We ran DFT-r2SCAN on Yb3AuIn3Ge2 [P-62m] and found that its energy of formation is -0.7 eV/atom.